Relaxed structures from a DFT study of Re on Mg's site in MgZnSe2 (P-4m2)

They can include metastable forms and reference structures, such as a clean host or a free molecule. Learned potentials proposed many of the starting structures, and made any amorphous part.

A periodic cell (Mg11ReSe24Zn12, charge +3, atomic moments summing to 1.7 μB), relaxed in r2SCAN+rVV10:
48
Lattice="-4.0806 -8.1612 -5.8158 4.0806 -8.1612 5.8158 -8.1612 4.0806 5.8158" pbc="T T T"
Zn -6.29 -6.163 -2.822
Se -6.156 -4.106 -1.555
Se -2.096 -4.144 -1.552
Se -2.083 -12.192 -1.527
Se -6.093 -8.184 -1.533
Se -2.048 -8.175 -1.501
Mg -4.129 -12.186 0.004
Mg -4.084 -8.182 0.049
Mg -4.131 -4.136 -0.003
Mg -8.119 -4.094 0.066
Se -0.021 -14.431 1.428
Se -0.003 -1.905 1.412
Se -8.122 -6.155 1.51
Se -4.069 -6.138 1.534
Se 0.025 -6.104 1.546
Se -4.107 -2.065 1.476
Se -8.141 -2.018 1.49
Se -4.095 -10.215 1.593
Se -0.004 -10.213 1.564
Zn -2.047 -10.189 2.946
Zn -6.143 -10.007 2.861
Zn -6.085 -6.093 2.915
Zn -2.042 -6.112 2.892
Zn -6.12 -2.073 2.895
Zn -2.202 -2.024 2.942
Zn -10.036 -6.077 2.957
Zn -10.048 -2.11 2.952
Se -2.017 -4.056 4.234
Se -6.099 -8.114 4.332
Se -1.964 -8.139 4.275
Se -6.13 -4.074 4.284
Se -6.107 -0.037 4.294
Se -6.286 -12.237 4.391
Se 2.196 -8.158 4.375
Mg -8.18 -0.068 5.726
Re 4.071 -8.163 5.814
Mg -8.171 -8.099 5.756
Mg -4.013 -8.139 5.785
Mg -8.133 -4.082 5.834
Mg -4.068 -4.067 5.75
Mg -4.062 -0.024 5.804
Mg -0.028 -8.14 5.893
Se -4.076 -6.089 7.318
Se -4.058 -2.063 7.338
Se -0.054 -6.067 7.352
Zn -6.091 -6.302 8.615
Zn -6.079 -1.859 8.624
Zn -2.092 -6.279 8.668

A periodic cell (Mg11ReSe24Zn12, charge +1), relaxed in r2SCAN+rVV10:
48
Lattice="-4.0806 -8.1612 -5.8158 4.0806 -8.1612 5.8158 -8.1612 4.0806 5.8158" pbc="T T T"
Zn -6.162 -6.154 -2.907
Se -6.142 -4.108 -1.551
Se -2.069 -4.111 -1.553
Se -2.061 -12.204 -1.542
Se -6.112 -8.172 -1.531
Se -2.042 -8.161 -1.515
Mg -4.094 -12.223 0
Mg -4.085 -8.178 0.021
Mg -8.155 -4.091 0.024
Mg -4.104 -4.105 -0.01
Se -0.013 -14.373 1.44
Se -0.006 -1.945 1.437
Se -8.15 -6.133 1.522
Se -4.073 -6.13 1.527
Se 0.025 -6.107 1.542
Se -4.09 -2.057 1.506
Se -8.153 -2.037 1.512
Se -4.094 -10.215 1.562
Se 0.009 -10.209 1.551
Zn -6.144 -10.164 2.911
Zn -2.042 -10.202 2.92
Zn -10.17 -6.081 2.898
Zn -6.107 -6.119 2.91
Zn -2.035 -6.117 2.899
Zn -10.17 -2.076 2.894
Zn -6.118 -2.055 2.904
Zn -2.078 -2.021 2.894
Se -6.106 -8.153 4.302
Se -1.996 -8.154 4.285
Se -6.121 -4.083 4.288
Se -2.02 -4.06 4.253
Se -6.117 -0.013 4.287
Se -6.229 -12.244 4.361
Se 2.139 -8.152 4.356
Mg -4.048 -8.159 5.804
Re 4.075 -8.16 5.815
Mg -8.164 -8.133 5.777
Mg -8.148 -4.08 5.826
Mg -4.064 -4.072 5.784
Mg -8.174 -0.023 5.768
Mg -4.076 -0.005 5.81
Mg 0 -8.15 5.861
Se -4.08 -6.11 7.326
Se -4.071 -2.047 7.337
Se -0.033 -6.095 7.357
Zn -6.093 -6.156 8.708
Zn -2.08 -6.158 8.722
Zn -6.088 -1.989 8.711

A periodic cell (Mg11ReSe24Zn12, charge +1, atomic moments summing to 1.7 μB), relaxed in r2SCAN+rVV10:
48
Lattice="-4.0806 -8.1612 -5.8158 4.0806 -8.1612 5.8158 -8.1612 4.0806 5.8158" pbc="T T T"
Zn -6.163 -6.143 -2.855
Se -2.039 -12.249 -1.529
Se -6.124 -8.165 -1.494
Se -2.031 -8.167 -1.463
Se -6.187 -4.096 -1.51
Se -2.075 -4.075 -1.519
Mg -4.079 -12.232 0.002
Mg -4.088 -8.175 0.046
Mg -8.252 -4.084 0.023
Mg -4.127 -4.094 0.009
Se -0.005 -10.26 1.512
Se -8.17 -6.12 1.532
Se -4.08 -6.123 1.543
Se 0.013 -6.066 1.505
Se -8.17 -2.033 1.515
Se -4.076 -2.034 1.512
Se 0.026 -1.874 1.521
Se 0.038 -14.419 1.571
Se -4.087 -10.226 1.566
Zn -6.152 -10.162 2.886
Zn -2.027 -10.222 2.917
Zn -6.122 -6.117 2.915
Zn -2.025 -6.115 2.893
Zn -6.124 -2.044 2.892
Zn -2.078 -2.007 2.925
Zn -10.148 -6.092 2.963
Zn -10.126 -2.065 2.983
Se 2.161 -8.185 4.203
Se -6.305 -12.252 4.303
Se -6.108 -8.167 4.295
Se -1.953 -8.163 4.267
Se -6.127 -4.073 4.28
Se -2.007 -4.062 4.257
Se -6.142 0.006 4.274
Mg -8.149 -8.231 5.799
Mg -4.024 -8.183 5.764
Mg 0.073 -8.155 5.82
Re 4.008 -8.129 5.809
Mg -8.131 -4.083 5.848
Mg -4.065 -4.073 5.763
Mg -4.11 0.021 5.804
Mg -8.177 0.074 5.789
Se -4.07 -6.132 7.273
Se 0.004 -6.114 7.345
Se -4.069 -2.036 7.296
Zn -6.094 -6.208 8.631
Zn -6.092 -1.976 8.645
Zn -2.073 -6.165 8.675

A periodic cell (Mg11ReSe24Zn12, charge +1, atomic moments summing to 3.4 μB), relaxed in r2SCAN+rVV10:
48
Lattice="-4.0806 -8.1612 -5.8158 4.0806 -8.1612 5.8158 -8.1612 4.0806 5.8158" pbc="T T T"
Zn -2.03 -6.145 -2.877
Zn -6.237 -6.103 -2.811
Se -2.03 -12.225 -1.504
Se -6.119 -8.163 -1.506
Se -2.038 -8.148 -1.474
Se -6.186 -4.058 -1.485
Se -2.079 -4.061 -1.547
Re -0.01 -16.306 0.005
Mg 0.004 -12.28 0.022
Mg -4.088 -12.221 -0.001
Mg -4.092 -8.182 0.045
Mg -8.243 -4.105 0.03
Mg -4.112 -4.093 0.009
Se 0.005 -10.212 1.544
Se -8.134 -6.146 1.529
Se -4.073 -6.128 1.537
Se -0.002 -6.053 1.489
Se -8.194 -2.049 1.518
Se -4.061 -2.03 1.501
Se 0.125 -1.934 1.54
Se -0.107 -14.373 1.581
Se -4.1 -10.226 1.575
Zn -6.168 -10.21 2.906
Zn -2.041 -10.196 2.925
Zn -6.103 -6.154 2.92
Zn -2.026 -6.112 2.893
Zn -6.126 -2.081 2.881
Zn -2.042 -1.995 2.894
Zn -10.074 -6.095 2.991
Se 2.142 -8.056 4.229
Se -2.004 -4.048 4.241
Se -6.232 -12.374 4.258
Se -6.128 -8.206 4.308
Se -1.979 -8.146 4.283
Se -6.123 -4.103 4.275
Se -6.128 -0.04 4.262
Mg -4.049 -8.191 5.778
Mg 0.071 -8.149 5.804
Mg -8.133 -4.067 5.838
Mg -4.058 -4.075 5.755
Mg -4.096 -0.007 5.801
Mg -8.172 0.065 5.761
Se -4.085 -6.128 7.274
Se -0.004 -6.115 7.321
Se -4.076 -2.052 7.307
Zn -2.06 -6.248 8.623
Zn -6.117 -1.914 8.629
Zn -6.08 -6.128 8.679

A periodic cell (Mg11ReSe24Zn12, charge -1), relaxed in r2SCAN+rVV10:
48
Lattice="-4.0806 -8.1612 -5.8158 4.0806 -8.1612 5.8158 -8.1612 4.0806 5.8158" pbc="T T T"
Zn -2.091 -10.149 -2.924
Zn -6.026 -6.159 -2.946
Zn -2.081 -6.179 -2.922
Se -2.041 -12.223 -1.544
Se -6.103 -8.163 -1.498
Se -2.011 -8.165 -1.456
Se -6.132 -4.111 -1.524
Se -2.053 -4.101 -1.549
Mg -4.053 -12.256 0.014
Mg -4.068 -8.185 0.039
Mg -8.149 -8.136 0.016
Mg -8.198 -4.086 0.016
Mg -4.08 -4.071 -0.003
Mg -0.015 -3.918 -0.021
Mg 0.029 -8.163 0.055
Se 0.037 -14.505 1.432
Se 0.033 -1.81 1.42
Se -0.007 -10.299 1.471
Se -4.066 -6.115 1.54
Se 0.008 -6.024 1.468
Se -4.053 -2.038 1.544
Se -4.091 -10.234 1.576
Se -8.146 -6.112 1.558
Se -8.135 -2.054 1.554
Zn -2.009 -10.228 2.908
Zn -6.11 -6.126 2.93
Zn -1.999 -6.116 2.895
Zn -6.098 -2.028 2.929
Zn -1.945 -1.997 2.865
Zn -6.127 -10.279 3.006
Se 1.841 -8.168 4.053
Se -6.105 -8.171 4.311
Se -2.014 -8.166 4.287
Se -6.1 -4.079 4.319
Se -1.993 -4.059 4.266
Se -6.109 0.022 4.307
Se -6.307 -12.232 4.496
Re 3.688 -8.155 5.562
Mg -8.169 -8.322 5.803
Mg -4.053 -8.189 5.822
Mg -4.034 -4.077 5.805
Mg 0.022 -8.141 5.867
Se -4.023 -6.126 7.324
Se -4.029 -2.037 7.332
Se 0.005 -6.105 7.395
Zn -6.087 -6.213 8.646
Zn -6.084 -1.953 8.66
Zn -2.036 -6.026 8.819

A periodic cell (Mg11ReSe24Zn12, charge -1, atomic moments summing to 1.4 μB), relaxed in r2SCAN+rVV10:
48
Lattice="-4.0806 -8.1612 -5.8158 4.0806 -8.1612 5.8158 -8.1612 4.0806 5.8158" pbc="T T T"
Zn -2.102 -10.192 -2.91
Zn -6.048 -6.127 -2.898
Zn -2.066 -6.119 -2.897
Se -2.037 -12.275 -1.558
Se -6.126 -8.155 -1.485
Se -2.028 -8.16 -1.507
Se -6.138 -4.081 -1.491
Se -2.061 -4.056 -1.53
Mg -4.045 -12.267 0.008
Mg -4.069 -8.161 0.007
Mg 0.001 -8.17 0.017
Mg -8.243 -4.071 -0.007
Mg -4.085 -4.063 0.021
Mg -0.026 -3.961 0.003
Se 0.028 -14.425 1.508
Se -0.019 -10.27 1.474
Se -4.045 -10.21 1.518
Se -8.191 -6.104 1.534
Se -4.077 -6.119 1.542
Se -0.016 -6.073 1.478
Se -8.173 -2.037 1.532
Se -0.034 -1.892 1.519
Se -4.073 -2.038 1.567
Zn -6.11 -10.22 2.88
Zn -2.013 -10.22 2.921
Zn -6.142 -6.112 2.905
Zn -2.018 -6.143 2.916
Zn -6.138 -2.013 2.911
Zn -2.007 -2.033 2.941
Se 2.055 -8.189 4.213
Se -6.202 -12.208 4.289
Se -6.113 -8.168 4.272
Se -1.975 -8.178 4.309
Se -6.123 -4.069 4.295
Se -2.015 -4.105 4.306
Se -6.145 0.041 4.285
Mg -8.162 -8.285 5.797
Mg -4.057 -8.182 5.788
Mg 0.123 -8.169 5.846
Re 4.007 -8.165 5.767
Mg -4.068 -4.088 5.807
Mg -4.105 0.025 5.816
Se -4.072 -6.14 7.306
Se -4.076 -2.034 7.308
Se 0.04 -6.127 7.364
Zn -6.13 -6.131 8.665
Zn -2.037 -6.06 8.708
Zn -6.128 -2.069 8.678

A periodic cell (Mg11ReSe24Zn12, charge -3, atomic moments summing to 1.7 μB), relaxed in r2SCAN+rVV10:
48
Lattice="-4.0806 -8.1612 -5.8158 4.0806 -8.1612 5.8158 -8.1612 4.0806 5.8158" pbc="T T T"
Se -4.263 -6.094 -3.889
Zn -2.097 -10.252 -2.89
Zn -2.076 -6.136 -2.869
Zn -6.3 -6.036 -2.629
Se -1.95 -12.316 -1.529
Se -1.98 -8.192 -1.467
Se -2.065 -4.031 -1.462
Se -6.18 -8.222 -1.433
Se -6.426 -3.978 -1.299
Mg -4.201 -4.022 -0.06
Mg -3.98 -12.298 -0.009
Mg -4.064 -8.157 -0.026
Mg -8.227 -8.074 0.041
Mg 0.037 -8.277 0.078
Mg -0.041 -3.893 0.085
Mg -9.086 -3.868 0.346
Se 0.017 -10.442 1.408
Se 0.076 -1.731 1.45
Se -4.028 -10.218 1.463
Se -4.037 -6.076 1.469
Se 0.018 -6.101 1.469
Se -8.198 -6.026 1.53
Se -4.033 -2.027 1.552
Se -8.118 -1.91 1.652
Zn -6.15 -10.206 2.816
Zn -6.111 -6.037 2.824
Zn -1.957 -10.356 2.871
Zn 1.955 -10.159 2.9
Zn -1.995 -6.162 2.89
Zn 2.036 -6.225 2.941
Zn -1.889 -2.034 2.85
Zn -6.068 -1.968 2.959
Se -6.174 -12.326 3.944
Se -6.016 -8.111 4.114
Se -1.918 -8.227 4.246
Se 2.308 -8.194 4.332
Se -6.099 -4.053 4.293
Se -1.967 -4.121 4.279
Se -6.171 0.078 4.322
Mg -7.94 -8.977 5.563
Mg -4.039 -8.241 5.701
Mg 0.204 -8.2 5.749
Re -7.705 -11.711 5.834
Mg -4.03 -4.092 5.784
Se -4.193 -6.193 7.196
Se 0.026 -6.196 7.309
Se -4.139 -2.023 7.255
Zn -2.135 -6.202 8.522

A periodic cell (Mg11ReSe24Zn12, charge +5), relaxed in r2SCAN+rVV10 with forces of up to 0.44 eV/Å left:
48
Lattice="-4.0806 -8.1612 -5.8158 4.0806 -8.1612 5.8158 -8.1612 4.0806 5.8158" pbc="T T T"
Zn -6.447 -6.151 -2.674
Se -2.097 -12.199 -1.499
Se -6.052 -8.201 -1.533
Se -2.035 -8.181 -1.49
Se -6.149 -4.085 -1.532
Se -2.111 -4.147 -1.522
Mg -4.154 -12.146 0.023
Mg -8.104 -8.213 0.001
Mg -4.142 -4.17 0.03
Re -12.221 -4.098 0.003
Mg -4.055 -8.182 0.077
Mg -8.034 -4.07 0.15
Se -0.005 -14.502 1.423
Se 0.051 -1.863 1.392
Se -8.082 -6.176 1.503
Se 0.013 -6.096 1.537
Se -4.11 -2.071 1.465
Se -8.124 -1.962 1.489
Se -4.063 -10.203 1.623
Se -0.029 -10.215 1.563
Se -4.058 -6.155 1.565
Zn -6.101 -9.817 2.78
Zn -6.058 -6.08 2.93
Zn -2.032 -6.117 2.898
Zn -6.113 -2.079 2.894
Zn -2.031 -10.169 2.983
Zn -2.351 -2.054 3.046
Zn -9.842 -6.09 3.074
Zn -9.874 -2.101 3.073
Se -2.013 -4.074 4.245
Se -1.921 -8.124 4.279
Se -6.13 -4.064 4.283
Se -6.08 -0.053 4.323
Se 2.274 -8.181 4.415
Se -6.096 -8.084 4.386
Se -6.3 -12.216 4.459
Mg -4.069 -4.067 5.741
Mg -8.18 -0.1 5.703
Mg -8.189 -8.071 5.756
Mg -3.967 -8.095 5.769
Mg -0.042 -8.133 5.928
Mg -8.111 -4.083 5.851
Se -4.074 -6.064 7.341
Se -0.041 -6.047 7.348
Se -4.028 -2.088 7.371
Zn -6.117 -6.49 8.483
Zn -6.087 -1.686 8.491
Zn -2.076 -6.454 8.563

A periodic cell (Mg11ReSe24Zn12, charge -2, atomic moments summing to 0.7 μB), relaxed in r2SCAN+rVV10:
48
Lattice="-4.0806 -8.1612 -5.8158 4.0806 -8.1612 5.8158 -8.1612 4.0806 5.8158" pbc="T T T"
Zn -2.143 -10.16 -2.942
Zn -2.139 -6.175 -2.937
Zn -6.053 -6.098 -2.885
Se -2.043 -12.259 -1.589
Se -2.098 -4.083 -1.571
Se -2.029 -8.168 -1.468
Se -6.11 -8.139 -1.464
Se -6.151 -4.061 -1.453
Mg -4.011 -12.264 0.038
Mg -8.177 -8.105 0
Mg -8.303 -4.07 -0.031
Mg -4.083 -4.053 0.046
Mg -0.069 -3.869 -0.037
Mg -4.066 -8.171 0.057
Mg 0.004 -8.172 0.061
Se -0.032 -10.348 1.414
Se -0.032 -5.999 1.426
Se -0.047 -14.507 1.466
Se -8.17 -6.084 1.548
Se -8.183 -2.056 1.543
Se -0.053 -1.807 1.457
Se -4.02 -10.221 1.584
Se -4.038 -6.117 1.583
Se -4.076 -2.037 1.604
Zn -6.121 -6.131 2.926
Zn -6.147 -2.022 2.926
Zn -1.977 -2.011 2.932
Zn -6.088 -10.317 2.977
Zn -1.949 -10.176 2.965
Zn -1.957 -6.168 2.972
Se 1.876 -8.193 3.834
Se -6.074 -8.193 4.297
Se -6.121 -4.082 4.326
Se -1.978 -4.085 4.318
Se -6.15 0.04 4.305
Se -1.817 -8.172 4.395
Se -6.435 -12.217 4.478
Re 3.499 -8.159 5.631
Mg -8.171 -8.392 5.757
Mg -3.964 -8.226 5.758
Mg -4.046 -4.091 5.809
Mg 0.543 -8.134 5.985
Se -3.987 -6.176 7.265
Se -3.99 -2.016 7.278
Se 0.008 -6.084 7.438
Zn -6.074 -6.252 8.531
Zn -6.077 -1.962 8.559
Zn -2.045 -5.986 8.816

A periodic cell (Mg11ReSe24Zn12, charge -2, atomic moments summing to 2.5 μB), relaxed in r2SCAN+rVV10:
48
Lattice="-4.0806 -8.1612 -5.8158 4.0806 -8.1612 5.8158 -8.1612 4.0806 5.8158" pbc="T T T"
Zn -2.116 -10.2 -2.942
Zn -6.113 -6.084 -2.88
Zn -2.1 -6.135 -2.918
Se -2.052 -12.291 -1.597
Se -2.104 -4.059 -1.562
Se -2.044 -8.171 -1.508
Se -6.116 -8.142 -1.48
Se -6.158 -4.045 -1.451
Mg -4.024 -12.26 0.033
Mg -4.073 -8.16 0.038
Mg -0.016 -8.185 0.023
Mg -8.171 -8.116 -0.004
Mg -8.29 -4.07 -0.025
Mg -4.094 -4.047 0.05
Mg -0.081 -3.889 -0.033
Se -0.058 -10.356 1.365
Se -0.05 -6.028 1.395
Se -8.16 -6.093 1.549
Se -8.18 -2.049 1.544
Se -0.038 -1.877 1.497
Se -0.042 -14.4 1.566
Se -4.015 -10.204 1.564
Se -4.035 -6.117 1.578
Se -4.107 -2.033 1.602
Zn -6.111 -6.136 2.929
Zn -6.15 -2.035 2.941
Zn -2.013 -2.021 2.902
Zn -6.069 -10.294 2.975
Zn -1.943 -10.162 2.958
Zn -1.949 -6.18 2.975
Se 1.902 -8.215 3.8
Se -6.056 -8.191 4.306
Se -6.114 -4.093 4.334
Se -1.988 -4.085 4.311
Se -6.158 0.033 4.318
Se -6.377 -12.205 4.447
Se -1.771 -8.175 4.395
Mg -8.178 -8.42 5.727
Mg -3.92 -8.222 5.748
Re 3.428 -8.096 5.701
Mg -4.036 -4.097 5.826
Mg 0.683 -8.11 6.062
Se -3.996 -6.192 7.267
Se -3.983 -2.011 7.284
Se -0.036 -6.063 7.45
Zn -6.124 -6.253 8.494
Zn -6.105 -1.993 8.54
Zn -2.065 -6.001 8.83

A periodic cell (Mg11ReSe24Zn12, atomic moments summing to 0.8 μB), relaxed in r2SCAN+rVV10:
48
Lattice="-4.0806 -8.1612 -5.8158 4.0806 -8.1612 5.8158 -8.1612 4.0806 5.8158" pbc="T T T"
Zn -2.029 -10.18 -2.856
Zn -6.099 -6.143 -2.894
Zn -2.017 -6.13 -2.862
Se -2.03 -12.261 -1.53
Se -6.124 -8.162 -1.499
Se -2.029 -8.156 -1.474
Se -6.165 -4.098 -1.511
Se -2.056 -4.058 -1.524
Mg -4.065 -12.25 0.002
Mg -4.084 -8.175 0.031
Mg 0.021 -8.161 0.028
Mg -8.247 -4.084 0.007
Mg -4.103 -4.079 0.001
Mg -0.009 -3.995 -0.008
Se 0.048 -14.398 1.535
Se -0.007 -10.248 1.506
Se -8.178 -6.116 1.537
Se -4.08 -6.119 1.535
Se 0.003 -6.073 1.501
Se -8.171 -2.041 1.524
Se -4.069 -2.033 1.526
Se 0.04 -1.908 1.524
Se -4.084 -10.226 1.552
Zn -6.153 -10.217 2.899
Zn -2.027 -10.223 2.913
Zn -6.127 -6.123 2.908
Zn -2.026 -6.122 2.899
Zn -6.124 -2.034 2.896
Zn -2.028 -2.013 2.91
Se 2.106 -8.17 4.215
Se -6.271 -12.246 4.329
Se -6.117 -8.176 4.279
Se -1.988 -8.168 4.279
Se -6.125 -4.076 4.281
Se -2.011 -4.071 4.268
Se -6.141 0.018 4.271
Mg -8.15 -8.238 5.811
Mg -4.056 -8.187 5.779
Mg 0.066 -8.158 5.81
Re 3.998 -8.153 5.801
Mg -4.066 -4.078 5.778
Mg -4.108 0.025 5.804
Se -4.071 -6.135 7.283
Se -4.076 -2.034 7.296
Se 0.013 -6.124 7.353
Zn -6.1 -6.148 8.659
Zn -2.063 -6.105 8.699
Zn -6.104 -2.02 8.668

A periodic cell (Mg11ReSe24Zn12, atomic moments summing to 2.4 μB), relaxed in r2SCAN+rVV10:
48
Lattice="-4.0806 -8.1612 -5.8158 4.0806 -8.1612 5.8158 -8.1612 4.0806 5.8158" pbc="T T T"
Zn -2.078 -6.123 -2.887
Zn -6.192 -6.09 -2.836
Se -2.024 -12.242 -1.514
Se -6.123 -8.153 -1.503
Se -2.033 -8.149 -1.487
Se -6.186 -4.051 -1.472
Se -2.072 -4.039 -1.541
Re -0.014 -16.298 0.003
Mg 0.007 -12.317 0.016
Mg -4.072 -12.235 -0.003
Mg -4.085 -8.173 0.028
Mg -8.27 -4.099 0.025
Mg -4.102 -4.074 0.011
Se -0.002 -10.229 1.516
Se -8.147 -6.14 1.535
Se -4.074 -6.122 1.538
Se -0.012 -6.05 1.473
Se -8.199 -2.051 1.533
Se -4.052 -2.026 1.523
Se 0.103 -1.924 1.531
Se -0.087 -14.369 1.58
Se -4.087 -10.22 1.552
Zn -6.154 -10.27 2.91
Zn -2.033 -10.205 2.912
Zn -6.111 -6.16 2.922
Zn -2.021 -6.117 2.9
Zn -6.125 -2.07 2.884
Zn -1.984 -1.997 2.887
Zn -10.137 -6.109 2.966
Se 2.13 -8.079 4.226
Se -6.227 -12.355 4.262
Se -6.122 -8.22 4.294
Se -1.978 -8.156 4.288
Se -6.119 -4.103 4.28
Se -2.009 -4.058 4.259
Se -6.129 -0.027 4.264
Mg -4.053 -8.198 5.784
Mg 0.098 -8.155 5.801
Mg -8.143 -4.072 5.833
Mg -4.058 -4.082 5.777
Mg -4.097 -0.002 5.804
Mg -8.172 0.1 5.772
Se -4.085 -6.142 7.282
Se 0.007 -6.123 7.322
Se -4.082 -2.047 7.309
Zn -2.049 -6.196 8.649
Zn -6.1 -6.083 8.692
Zn -6.136 -1.968 8.651

A periodic cell (Mg11ReSe24Zn12, charge +2, atomic moments summing to 0.9 μB), relaxed in r2SCAN+rVV10:
48
Lattice="-4.0806 -8.1612 -5.8158 4.0806 -8.1612 5.8158 -8.1612 4.0806 5.8158" pbc="T T T"
Zn -6.214 -6.158 -2.884
Se -6.153 -4.108 -1.565
Se -2.08 -4.136 -1.558
Se -2.064 -12.198 -1.538
Se -6.1 -8.181 -1.548
Se -2.037 -8.17 -1.516
Mg -4.108 -12.202 -0.006
Mg -4.082 -8.18 0.022
Mg -8.139 -4.095 0.035
Mg -4.12 -4.123 -0.016
Se -0.011 -14.414 1.438
Se 0.001 -1.916 1.429
Se -8.131 -6.143 1.507
Se -4.066 -6.135 1.522
Se 0.034 -6.101 1.539
Se -4.098 -2.06 1.478
Se -8.144 -2.03 1.49
Se -4.092 -10.212 1.569
Se 0.019 -10.217 1.552
Zn -2.036 -10.2 2.916
Zn -6.137 -10.087 2.89
Zn -10.101 -6.082 2.916
Zn -6.09 -6.103 2.905
Zn -2.033 -6.111 2.888
Zn -10.113 -2.097 2.904
Zn -6.118 -2.063 2.892
Zn -2.133 -2.027 2.897
Se -2.017 -4.055 4.237
Se -6.26 -12.236 4.348
Se -1.967 -8.15 4.265
Se 2.188 -8.159 4.339
Se -6.092 -8.129 4.312
Se -6.12 -4.076 4.281
Se -6.108 -0.023 4.283
Mg -8.173 -0.046 5.737
Mg -8.156 -8.118 5.758
Mg -4.016 -8.149 5.785
Mg -8.135 -4.082 5.826
Mg -4.062 -4.068 5.765
Mg -4.064 -0.013 5.796
Mg -0.003 -8.146 5.864
Se -4.065 -6.103 7.316
Se -0.037 -6.083 7.34
Se -4.056 -2.05 7.332
Zn -6.075 -6.229 8.668
Zn -2.073 -6.207 8.698
Zn -6.074 -1.934 8.671
Re -4.079 -4.084 11.62

A periodic cell (Mg11ReSe24Zn12, charge +2, atomic moments summing to 2.6 μB), relaxed in r2SCAN+rVV10:
48
Lattice="-4.0806 -8.1612 -5.8158 4.0806 -8.1612 5.8158 -8.1612 4.0806 5.8158" pbc="T T T"
Zn -6.229 -6.156 -2.825
Se -2.042 -12.233 -1.526
Se -6.114 -8.171 -1.495
Se -2.028 -8.167 -1.463
Se -6.181 -4.098 -1.527
Se -2.079 -4.101 -1.535
Mg -4.091 -12.211 -0.005
Mg -8.228 -4.084 0.017
Mg -4.131 -4.11 0.003
Mg -4.082 -8.174 0.052
Se 0.007 -10.251 1.523
Se -8.155 -6.123 1.514
Se -4.07 -6.125 1.54
Se 0.024 -6.07 1.512
Se -8.16 -2.028 1.492
Se -4.084 -2.038 1.489
Se 0.019 -1.868 1.532
Se 0.011 -14.452 1.552
Se -4.075 -10.223 1.569
Zn -6.15 -10.079 2.831
Zn -2.02 -10.214 2.922
Zn -6.107 -6.11 2.905
Zn -2.022 -6.117 2.887
Zn -6.122 -2.052 2.884
Zn -10.074 -6.082 2.987
Zn -10.074 -2.09 2.981
Zn -2.151 -2.009 2.951
Se 2.221 -8.176 4.224
Se -2.001 -4.063 4.241
Se -6.306 -12.249 4.258
Se -6.105 -8.154 4.295
Se -1.932 -8.159 4.26
Se -6.128 -4.072 4.266
Se -6.138 -0.001 4.267
Mg -4.008 -8.177 5.744
Mg -4.064 -4.069 5.734
Mg -8.145 -8.21 5.792
Mg 0.077 -8.153 5.82
Re 4.067 -8.155 5.803
Mg -8.116 -4.081 5.845
Mg -8.177 0.049 5.772
Mg -4.106 0.017 5.795
Se -4.068 -6.122 7.252
Se 0 -6.102 7.326
Se -4.067 -2.042 7.284
Zn -6.074 -6.265 8.6
Zn -2.076 -6.232 8.618
Zn -6.079 -1.919 8.619

A periodic cell (Mg11ReSe24Zn12, charge +4, atomic moments summing to 0.9 μB), relaxed in r2SCAN+rVV10 with forces of up to 0.41 eV/Å left:
48
Lattice="-4.0806 -8.1612 -5.8158 4.0806 -8.1612 5.8158 -8.1612 4.0806 5.8158" pbc="T T T"
Zn -6.367 -6.142 -2.736
Se -2.091 -12.199 -1.506
Se -6.062 -8.176 -1.524
Se -2.032 -8.176 -1.484
Se -2.093 -4.151 -1.526
Se -6.145 -4.084 -1.536
Mg -4.146 -12.155 0.018
Mg -8.115 -8.203 -0.001
Mg -4.129 -4.143 0.024
Re 0.002 -0.017 0.009
Mg -4.062 -8.178 0.075
Mg -8.075 -4.098 0.11
Se 0.041 -14.468 1.441
Se -0.016 -1.888 1.431
Se -8.097 -6.174 1.517
Se -4.093 -2.056 1.478
Se -8.122 -2.002 1.493
Se -4.075 -10.204 1.617
Se 0.001 -10.217 1.578
Se -4.06 -6.141 1.558
Se 0.019 -6.105 1.553
Zn -6.121 -9.941 2.845
Zn -6.066 -6.088 2.929
Zn -2.04 -6.104 2.908
Zn -6.106 -2.075 2.899
Zn -2.029 -10.175 2.963
Zn -9.927 -6.082 3.035
Zn -9.974 -2.109 2.997
Zn -2.23 -2.017 2.974
Se -2.013 -4.049 4.239
Se -1.934 -8.127 4.277
Se -6.124 -4.07 4.286
Se -6.081 -0.047 4.311
Se -6.292 -12.193 4.415
Se 2.24 -8.216 4.4
Se -6.095 -8.105 4.365
Mg -4.062 -4.071 5.745
Mg -8.164 -0.095 5.717
Mg -8.179 -8.075 5.76
Mg -3.98 -8.131 5.78
Mg -0.04 -8.122 5.92
Mg -8.11 -4.088 5.851
Se -4.058 -6.084 7.331
Se -0.041 -6.043 7.357
Se -4.042 -2.082 7.358
Zn -6.082 -6.388 8.575
Zn -2.072 -6.365 8.626
Zn -6.08 -1.763 8.552

A periodic cell (Mg11ReSe24Zn12, charge +3, atomic moments summing to 1.7 μB), relaxed in r2SCAN+rVV10 with forces of up to 0.29 eV/Å left:
48
Lattice="-4.0806 -8.1612 -5.8158 4.0806 -8.1612 5.8158 -8.1612 4.0806 5.8158" pbc="T T T"
Zn -6.276 -6.151 -2.815
Se -2.096 -4.142 -1.557
Se -2.081 -12.193 -1.512
Se -6.09 -8.174 -1.526
Se -2.045 -8.176 -1.503
Se -6.155 -4.091 -1.544
Mg -4.128 -12.154 0.021
Mg -8.137 -8.144 -0.002
Mg -4.123 -4.103 0.002
Re -0.008 -0.012 0.007
Mg -4.076 -8.15 0.052
Mg -8.11 -4.058 0.082
Se -0.03 -14.439 1.446
Se 0.008 -1.904 1.417
Se -8.108 -6.118 1.526
Se -4.067 -6.106 1.541
Se 0.023 -6.106 1.544
Se -8.127 -1.98 1.504
Se -4.098 -2.032 1.484
Se -4.087 -10.177 1.606
Se 0 -10.215 1.571
Zn -6.133 -9.917 2.859
Zn -2.04 -6.102 2.898
Zn -6.074 -6.034 2.933
Zn -6.101 -2.013 2.914
Zn -2.185 -2.015 2.942
Zn -2.036 -10.168 2.962
Zn -10.031 -6.086 2.966
Zn -10.043 -2.112 2.951
Se -2.008 -4.044 4.241
Se -1.955 -8.12 4.29
Se -6.117 -4.018 4.3
Se -6.101 0.018 4.308
Se -6.277 -12.187 4.403
Se 2.204 -8.154 4.387
Se -6.092 -8.055 4.356
Mg -8.184 -0.068 5.723
Mg -8.168 -8.115 5.773
Mg -4.001 -8.098 5.803
Mg -8.131 -4.091 5.833
Mg -4.053 -4.021 5.764
Mg -0.017 -8.103 5.907
Se -4.073 -6.045 7.33
Se -0.051 -6.035 7.371
Se -4.052 -2.019 7.356
Zn -6.086 -6.283 8.631
Zn -6.088 -1.845 8.623
Zn -2.094 -6.231 8.678
